First-principles data

Formula & Symmetry & Method & Electron effective mass [m_e] \\
\hline
Pd2 Te3 & Cmcm, orthorhombic & r2SCAN+rVV10 & 0.45 \\